First-principles data

| Compound | Space group | Theory | Bulk modulus [GPa] |
|---|---|---|---|
| beta-molybdenum digermanide | - | DFT-r2SCAN | 177 |
| CdGa$_2$GeSb$_4$ | I$\bar{4}$, #82 | r2SCAN+rVV10 | 52 |
| gallium(II) oxide | Amm2, #38 | DFT-r2SCAN | 76 |
| CaPr2ErZn2 | P4/mmm | DFT-r2SCAN | 39 |
| TlAlW$_2$O$_8$ | P$\bar{3}$m1, #164 | r2SCAN+rVV10 | 51 |
| Zn$_3$Al | R$\bar{3}$m, #166 | DFT-r2SCAN | 91 |
| Zr$_2$Co$_6$B | Fm$\bar{3}$m, #225 | DFT-r2SCAN | 210 |
| LiTaI$_6$ | R$\bar{3}$, #148 | r2SCAN+rVV10 | 18 |